Simulation summary

| crystal | case | method | log10 of the forward rate constant in s⁻¹ (200 °C) | log10 of the forward rate constant in s⁻¹ (300 °C) | log10 of the forward rate constant in s⁻¹ (400 °C) | log10 of the backward rate constant in s⁻¹ (300 °C, per site at unit coverages) |
|---|---|---|---|---|---|---|
| unimolecular surface reaction Me-amd* → CH3NC(CH3)NCH2* + H* on Al/Ru-terminated RuAl(110) | Me-amd: N,N'-dimethylacetamidinate | harmonic transition-state theory on RPBE//rev-vdW-DF2 | 5.4 | 6.7 | 7.5 | 4.4 |